| Compound | System | Method | Remark | Result |
|---|---|---|---|---|
| hexagonal La2O3(0001) hydroxylated to 10.0 OH groups/nm² | N atom (in C6H18HfN3; bonded to 2 C and Hf; accepting an H bond from O; one of 3 alike) of the adsorbed product of the step O-H* + Hf(NMe2)4 → O-Hf(NMe2)3* + HNMe2, coverage 0.83 per nm² | PBEsol ΔSCF on r2SCAN+rVV10 geometries | its lab check passed, but had no case like this; one of several forms of this termination; the surface is metastable, as it has a lower form; the product may have lower forms; a little less sure, as it converged slowly | N 1s BE (vs. E_vac of the adsorbate-free surface, one-point calibration to experiment) 401.11 eV |
| bare Ir(111) | N atom (in N2; bonded to N, and to Ir of the surface) of reacted N2O (split into N2 (on Ir) and O (on Ir)), coverage 0.98 per nm² | PBEsol ΔSCF on r2SCAN+rVV10 geometries | other products may be lower | Fermi-referenced N 1s XPS binding energy calibrated to a single measured peak 400.60 eV |
| uncovered (111) face of rhodium | N atom (bonded to 3 F, and to Rh of the surface) of intact adsorbed NF3, coverage 1.01 per nm² | RPBE ΔSCF on r2SCAN+rVV10 geometries | its lab check passed, but had no case like this; at best metastable, as a reacted form is lower | Fermi-referenced N 1s XPS binding energy calibrated to a single measured peak 404.40 eV |
| α-cristobalite SiO2(101) with 4.9 single silanols per nm² | N atom (in C10H24N3W; bonded to C and W; one of 2 alike) of the adsorbed product of the step O-H* + W(NtBu)2(NMe2)2 → O-W(NtBu)2(NMe2)* + HNMe2, coverage 0.61 per nm² | HSE06 ΔSCF on r2SCAN+rVV10 geometries | its lab check passed, but had no case like this; the product may have lower forms | N 1s BE (vs. E_vac of the adsorbate-free surface, one-point calibration to experiment) 402.75 eV |
| β-Si3N4(0001) surface with 6.0 NH2 and 6.0 NH groups per nm² | N atom (in C4H13N2Si; bonded to 2 C and Si; one of 2 alike) of the adsorbed product of the step N-H* + SiH(NMe2)3 → N-SiH(NMe2)2* + HNMe2, coverage 0.67 per nm² | HSE06 ΔSCF on r2SCAN+rVV10 geometries | its lab check passed, but had no case like this; the product may have lower forms | N 1s BE (vs. E_vac of the adsorbate-free surface, one-point calibration to experiment) 402.67 eV; N 1s CLS relative to the substrate component 2.23 eV |
| clean c-TaN(100) with a distorted structure | surface N atom (bonded to 4 Ta, and to Si of the adsorbate; 0.4 Å above the adsorbate-free surface's top heavy atom) beside reacted SiMe3(NMe2) (split into C3H9Si (on N) and C2H6N (on Ta)), coverage 0.65 per nm² | r2SCAN ΔSCF on r2SCAN+rVV10 geometries | its lab check passed, but had no case like this; the thin slab distorts; the surface is metastable, as it has a lower form; the slab is probably too thin, so it may be 0.4 eV off; other products may be lower | Fermi-referenced N 1s XPS binding energy calibrated to a single measured peak 398.06 eV; N 1s CLS relative to the substrate component -0.37 eV; initial-state component of the N 1s binding energy shift with respect to the substrate line -0.69 eV; N 1s core-level shift from the substrate line (final-state part only) 0.32 eV |
| (OH + H)/AlN(10-10) (one Al-OH bond per top Al, one N-H bond per top N) | N atom (in C6H18HfN3; bonded to 2 C and Hf; one of 3 alike) of the adsorbed product of the step O-H* + Hf(NMe2)4 → O-Hf(NMe2)3* + HNMe2, coverage 1.08 per nm² | r2SCAN ΔSCF on r2SCAN+rVV10 geometries | its lab check passed, but had no case like this; the surface is metastable, as it has a lower form; the product may have lower forms | N 1s BE (vs. E_vac of the adsorbate-free surface, one-point calibration to experiment) 401.86 eV; N 1s CLS relative to the substrate component 0.07 eV; initial-state component of the N 1s binding energy shift with respect to the substrate line -0.50 eV; N 1s core-level shift from the substrate line (final-state part only) 0.57 eV |
| clean monoclinic HfO2(-111) slab | N atom (bonded to 2 C and Hf, and to Hf of the surface; one of 2 alike) of intact adsorbed Hf(NEtMe)4, coverage 0.76 per nm² | PBEsol ΔSCF on r2SCAN+rVV10 geometries | its lab check passed, but had no case like this | N 1s BE (vs. E_vac of the adsorbate-free surface, one-point calibration to experiment) 402.89 eV |
| nitrided Si(001)/SiO2 stack | N atom (bonded to 3 Si at 1.75 to 1.78 Å; 3.4 Å from the defect's centre; 2.1 Å into the amorphous SiO2 from the interface) at a Si dangling bond (backed by three Si, a centre of the Pb family) (charge 0; spin moment 1 μB; 1.0 Å into the Si from the interface) in a stack | r2SCAN ΔSCF on HSE06 geometries | atoms' shifts narrowly missed their lab check; one small model of the interface; the mean of any spin-split line | N 1s binding energy relative to the Si valence band maximum, calibrated to one experimental peak 397.99 eV |
| uncovered (111) face of copper | N atom (bonded to 2 H and N, and to Cu of the surface; one of 2 alike) of intact adsorbed N2H4, coverage 1.14 per nm² | r2SCAN ΔSCF on r2SCAN+rVV10 geometries | - | Fermi-referenced N 1s XPS binding energy calibrated to a single measured peak 400.97 eV |
| clean (0001)-oriented α-Al2O3 surface | N atom (bonded to H and 2 Si, and to Al of the surface) of intact adsorbed SiMe3(NHSiMe3), coverage 0.73 per nm² | r2SCAN ΔSCF on r2SCAN+rVV10 geometries | its lab check passed, but had no case like this | N 1s BE (vs. E_vac of the adsorbate-free surface, one-point calibration to experiment) 404.38 eV |
| TiN(111), with a full layer of NH in the places of the next N | surface N atom (bonded to H and 3 Ti, and to Ti of the adsorbate; 0.1 Å above the adsorbate-free surface's top heavy atom; one of 2 alike) beside the adsorbed product of the step N-H* + TiCl4 → N-TiCl3* + HCl, coverage 1.08 per nm² | r2SCAN ΔSCF on r2SCAN+rVV10 geometries | its lab check passed, but had no case like this; an idealized termination; the product may have lower forms | Fermi-referenced N 1s XPS binding energy calibrated to a single measured peak 396.92 eV; N 1s CLS relative to the substrate component -0.30 eV; initial-state component of the N 1s binding energy shift with respect to the substrate line -0.74 eV; N 1s core-level shift from the substrate line (final-state part only) 0.44 eV |
| bare RuAl(110) surface | N atom (bonded to H, C and N) of intact adsorbed benzotriazole, coverage 1.00 per nm² | r2SCAN ΔSCF on r2SCAN+rVV10 geometries | its lab check passed, but had no case like this | Fermi-referenced N 1s XPS binding energy calibrated to a single measured peak 400.16 eV |
| uncovered (111) face of CoSi2 with a terminal silicon–cobalt–silicon trilayer | N atom (bonded to 2 C and Ti) of intact adsorbed Ti(NMe2)4, coverage 0.91 per nm² | RPBE ΔSCF on r2SCAN+rVV10 geometries | its lab check passed, but had no case like this; the hole is probably overscreened in this small cell | Fermi-referenced N 1s XPS binding energy calibrated to a single measured peak 398.02 eV |
| structural model 2 of the SiO2 film on Si3N4 | mean line of the regular N atoms inside the amorphous Si3N4 in a stack | PBEsol ΔSCF on HSE06 geometries | one small model of the interface | EB(N 1s) with respect to the VBM of a-Si3N4, calibrated with a single experimental peak 396.96 eV |
| gaseous diethylamine (HNEt2) | N atom (bonded to H and 2 C), isolated molecule | r2SCAN ΔSCF on r2SCAN+rVV10 geometries | - | N 1s binding energy (referenced to the vacuum level, calibrated to one measured line) 404.44 eV; N 1s CLS relative to N coordinated to 3 H in an isolated NH3 molecule -1.08 eV; initial-state component of the N 1s binding energy shift with respect to N coordinated by 3 H atoms in gaseous NH3 0.08 eV; N 1s final-state shift (screening part only) vs. N bonded to 3 H in NH3(g) -1.16 eV |